First-principles data

crystal; symmetry; theory; result
As2FeGaO6; R3; PBE+U; electron effective mass m* 1.78 m0
C3Si; P-4m2; DFT (LDA); "polycrystalline shear modulus in the Voigt-Reuss-Hill approximation 284.2 GPa; polycrystalline Young's modulus (Hill) 648.5 GPa; C11 695.7 GPa; C12 22.23 GPa; C13 143.7 GPa"
Y6ScGaN8; R-3m; DFT (PBEsol); atomic volume 13.3 Å³ per atom
CdMgO6Zn4; P3m1; DFT (PBE); atomic volume 13.0 Å³ per atom